{"compound": "BaSrFe2O6", "space_group": "P4/mmm", "method": "r²SCAN+U", "absorption of a small sphere in water (400 to 700 nm) [μm²/μm³]": 18, "absorption of a small sphere in water (700 to 1350 nm) [μm²/μm³]": 15}
{"compound": "TiRh2Ir", "space_group": "P4/mmm, no. 123", "method": "r²SCAN", "absorption of a small sphere in water (400 to 700 nm) [μm²/μm³]": 6.0, "absorption of a small sphere in water (700 to 1350 nm) [μm²/μm³]": 3.3}